formula  case  method  Cr 4s character of the excess-electron orbital in the relaxed anion [%]  contribution from outside the free atoms' occupied shells to the extra electron's orbital in the optimised anion [%]  rms radius of the added electron's orbital at the anion equilibrium geometry [Å]
gaseous CrF  name: chromium monofluoride  ωB97M-V//ωB97X-D3(BJ)  85  12  2.6